Calculated properties

η-Hf3N2 in R-3m, +1% uniaxial strain along [0001] by DFT-PBEsol -> DOS within ~0.2 eV of E_F 0.330 states/eV per atom